| Crystal | Case | Functional | Remark | Result |
|---|---|---|---|---|
| amorphous As2Se3 | one HF molecule, at one cell's lowest site, centred 2.96 Å from the nearest atom of the undisturbed glass, closest contact H to Se 2.20 Å, at rest | r2SCAN+rVV10 | a learned potential made the glass | q_Bader(molecule) -0.10 e; intramolecular bond length 0.963 Å; largest shift in position of a host atom 0.28 Å; glass strain energy 0.04 eV |
| amorphous HfAl2O5 network | one N2 molecule, at one cell's bottleneck, in a ring of 3 Al, 1 Hf and 4 O atoms, centred 1.99 Å from the nearest atom of the undisturbed glass, closest contact N to O 2.11 Å, at the transition state | r2SCAN+rVV10 | a learned potential made the glass; bonds of the glass change; for the intact gas, which may also react with the glass; the gas is partly an ion, which semilocal DFT favours; a lower path may be missing | q_Bader(molecule) -0.30 e; intramolecular bond length 1.142 Å; largest shift in position of a host atom 0.77 Å; glass strain energy 1.62 eV |
| amorphous GeS2 network | one H2O molecule, at one cell's bottleneck, in a ring of 9 Ge and 9 S atoms, centred 2.72 Å from the nearest atom of the undisturbed glass, closest contact H to S 2.31 Å, at the transition state | r2SCAN+rVV10 | a learned potential made the glass; a lower path may be missing | q_Bader(molecule) -0.06 e; largest bond distance within the molecule 0.971 Å; largest shift in position of a host atom 0.42 Å; glass strain energy 0.12 eV |
| amorphous LaAlO3 network | one H2 molecule, at one cell's bottleneck, in a ring of 1 Al, 3 La and 4 O atoms, centred 1.83 Å from the nearest atom of the undisturbed glass, closest contact H to O 1.89 Å, at the transition state | r2SCAN+rVV10 | a learned potential made the glass; for the intact gas, which may also react with the glass; a lower path may be missing | q_Bader(molecule) -0.04 e; intramolecular bond length 0.757 Å; largest shift in position of a host atom 0.50 Å; glass strain energy 0.69 eV |
| amorphous Y2Si2O7 network | one H2 molecule, most favorable site in one cell, center to nearest glass atom 2.57 Å before insertion, shortest contact after insertion 2.24 Å for H–O, no thermal motion | r2SCAN+rVV10 | a learned potential made the glass | q_Bader(molecule) -0.02 e; intramolecular bond length 0.753 Å; largest shift in position of a host atom 0.08 Å; glass strain energy 0.03 eV |
| amorphous GeO2 network | one triplet O2 molecule, most favorable site in one cell, center to nearest glass atom 3.07 Å before insertion, shortest contact after insertion 2.93 Å for O–O, no thermal motion | r2SCAN+rVV10 | a learned potential made the glass; the search can miss sites where the gas takes an electron or reacts | q_Bader(molecule) -0.02 e; ratio of the molecule's spin magnetic moment to its gas-phase value 0.99; intramolecular bond length 1.224 Å; largest shift in position of a host atom 0.05 Å; glass strain energy 0.01 eV |
| amorphous SiO_x (x = 1.75) in a supercell of composition Si40O70 | one NH3 molecule, most favorable site in one cell, center to nearest glass atom 2.44 Å before insertion, shortest contact after insertion 2.13 Å for N–Si, no thermal motion | r2SCAN+rVV10 | the glass is a bond-switching model | q_Bader(molecule) 0.05 e; largest bond distance within the molecule 1.024 Å; largest shift in position of a host atom 0.26 Å; glass strain energy 0.61 eV |
| amorphous SiO_x (x = 1.5) in a supercell of composition Si44O66 | one triplet O2 molecule, most favorable site in one cell, center to nearest glass atom 2.82 Å before insertion, shortest contact after insertion 2.83 Å for O–O, no thermal motion | r2SCAN+rVV10 | the glass is a bond-switching model; the search can miss sites where the gas takes an electron or reacts | q_Bader(molecule) -0.08 e; ratio of the molecule's spin magnetic moment to its gas-phase value 0.96; intramolecular bond length 1.231 Å; largest shift in position of a host atom 0.08 Å; glass strain energy 0.01 eV |
| amorphous MgAl2O4 network | one triplet O2 molecule, most favorable site in one cell, center to nearest glass atom 2.6 Å before insertion, shortest contact after insertion 2.45 Å for O–Mg, no thermal motion | r2SCAN+rVV10 | a learned potential made the glass; the search can miss sites where the gas takes an electron or reacts | q_Bader(molecule) -0.15 e; ratio of the molecule's spin magnetic moment to its gas-phase value 0.95; intramolecular bond length 1.223 Å; largest shift in position of a host atom 0.12 Å; glass strain energy 0.10 eV |
| amorphous Nb2O5 network | one H2O molecule, at one cell's bottleneck, in a ring of 8 Nb and 8 O atoms, centred 2.13 Å from the nearest atom of the undisturbed glass, closest contact H to O 1.68 Å, at the transition state | r2SCAN+rVV10 | a learned potential made the glass; for the intact gas, which may also react with the glass; the energy may include a settling of the glass; a lower path may be missing | q_Bader(molecule) 0.00 e; largest bond distance within the molecule 0.980 Å; largest shift in position of a host atom 0.43 Å; glass strain energy 0.62 eV |